DFT results

crystal, space group, functional, formation energy [eV atom⁻¹], observed
Na8HfSb4, Fd-3m, r²SCAN+rVV10, -0.58, -
Pr5As2O10Cl, C2/m, r2SCAN meta-GGA, -3.02, -
Cu2Mg(PO4)2, P1, r2SCAN meta-GGA, -2.06, -
Sr2Sc2O5, C2/m, r2SCAN meta-GGA, -3.41, -
Cu3Mg(OH)6Cl2, P-3m1, r²SCAN+rVV10, -1.23, -
gillespite-type SrCrSi4O10, -, r²SCAN+U, -3.05, -
AlSiSe, R-3m, r²SCAN+rVV10, -0.57, -
CuFeO(PO4), Pnma, r²SCAN+U, -1.87, -
Sc3As2, Pnma, r2SCAN meta-GGA, -1.32, -
Sr2InRuO6, P21/c, r2SCAN meta-GGA, -2.22, -
weberite-type La3TaO7, Cmcm, r2SCAN meta-GGA, -3.64, -
γ-palladium(II) chloride, P21/c, r²SCAN+rVV10, -0.71, PdCl2 (phase not stated): formation enthalpy -198.7 kJ/mol (298 K)
NaCrF6, Pnma, r²SCAN+U, -2.55, -
Ni(NO3)2·2H2O, P21/c, r²SCAN+U+rVV10, -0.81, -
α-nickel(II) sulfide, -, r2SCAN meta-GGA, -0.49, "formation enthalpy -92.8 kJ/mol, or -0.481 eV/atom (NiAs type, 298 K)"
Ba2IrO4, I4/mmm, r2SCAN meta-GGA, -2.13, -
Ca3NbO6, R-3, r2SCAN meta-GGA, -2.98, -
Y3O3S, R-3, r2SCAN meta-GGA, -3.40, -
cubic cesium silver indium chloride, -, r²SCAN+rVV10, -1.75, -
Cu2CdGeSe4, Pmn21, r2SCAN meta-GGA, -0.41, -
Ca2YSbO6, R-3, r2SCAN meta-GGA, -2.92, -
PrBS3, Pna21, r2SCAN meta-GGA, -1.47, -
BaPr2NiO5, Immm, r²SCAN+U, -2.96, -
Na2TiCl4, Pbam, r²SCAN+U, -1.99, -